Calculated properties

TASK on r²SCAN geometries run on Zn-site-doped InGaZnO4 (R3m, Si/(Si + Zn) = 6.25 at.%, N_Si = 7.7×10²⁰ cm⁻³), crystal with separate Ga and Zn layers, neutral dopants in a periodic supercell, undoped r2SCAN lattice parameters, Cs site symmetry, without SOC (remark: not checked against measurements) finished: Fermi level position above the CBM = 1.327 eV
TASK on r²SCAN geometries run on InGaZnO4 (R3m) with Ce on 11.1% of the Ga sites (1.4×10²¹ cm⁻³), crystal with Ga and Zn in separate layers, periodic array of neutral dopants, at the undoped r2SCAN lattice, no spin-orbit coupling (remark: not checked against measurements; the band is ill-defined, so it's taken as rigid; dopant states pin the Fermi level, so the carrier count is an estimate) finished: Fermi level position above the CBM = 0.487 eV
r²SCAN run on 3C-SiC (F-43m) with P on 3.12% of the C sites (1.5×10²¹ cm⁻³), periodic array of neutral dopants, at the undoped r2SCAN lattice, no spin-orbit coupling (remark: not checked against measurements) finished: Fermi energy referenced to the CBM (RBA, dopant-free host, same electron density) = 0.643 eV, D(EF) for rigid bands of the pure host at matched electron density = 4e+21 per eV per cm³
LAK on r²SCAN geometries run on As-doped Si3Ge (P-4m2, 0.694% of Si sites substituted, 2.5×10²⁰ cm⁻³), ordered alloy, periodic array of neutral dopants, site beside 2 Si and 2 Ge, at the undoped r2SCAN lattice, site symmetry mm2, no spin-orbit coupling (remark: not checked against measurements; another form is close in energy, and other methods may prefer it; the sampled k-points may miss some valleys) finished: penetration of the Fermi level into the conduction band of the impurity-free host with as many electrons in a uniform positive background = 0.225 eV
HSE06 on r²SCAN geometries run on P6_3mc ZnO with a substitutional Zr_Zn concentration of 8.8×10²⁰ cm⁻³ (2.08% of Zn sites), periodically repeated neutral dopants, lattice constants fixed at the undoped r2SCAN values, no SOC (remark: not checked against measurements) finished: Fermi energy referenced to the CBM (RBA, dopant-free host, same electron density) = 1.443 eV, D(EF) for rigid bands of the pure host at matched electron density = 2.5e+21 per eV per cm³
LAK on r²SCAN geometries run on 3C-SiC (F-43m) with N on 3.7% of the C sites (1.8×10²¹ cm⁻³), periodic array of neutral dopants, at the undoped r2SCAN lattice, no spin-orbit coupling (remark: not checked against measurements) finished: Fermi energy referenced to the CBM (RBA, dopant-free host, same electron density) = 0.694 eV, D(EF) for rigid bands of the pure host at matched electron density = 4.4e+21 per eV per cm³
r²SCAN run on 4H-SiC:Sb (P63mc, [Sb] = 1.0×10²¹ cm⁻³, 2.08% of C sites), neutral dopant in a periodic supercell, hexagonal site with 4 Si neighbors, undoped r2SCAN lattice parameters, 3m site symmetry, without SOC (remark: not checked against measurements; another form is close in energy, and other methods may prefer it; the Fermi level is uncertain) finished: Fermi level position above the CBM = 0.295 eV
TASK on r²SCAN geometries run on As-doped Si3Ge (P-4m2, 3.12% of Ge sites substituted, 3.8×10²⁰ cm⁻³), atomically ordered alloy, neutral dopants on a regular lattice, r2SCAN cell of the dopant-free crystal, SOC off (remark: not checked against measurements; the sampled k-points may miss some valleys) finished: penetration of the Fermi level into the conduction band of the impurity-free host with as many electrons in a uniform positive background = 0.350 eV